Simulation summary

Crystal	Case	Functional	Remark	Maximum energy along the proposed reaction path, relative to the gas-phase reactant [eV]
elementary step MoOCl4* → MoOCl3* + Cl* on O-covered Mo(110) with 6.2 preadsorbed O atoms per nm²	1.12 nm² cell	RPBE//rev-vdW-DF2	no saddle, as the path falls straight to the products	-2.45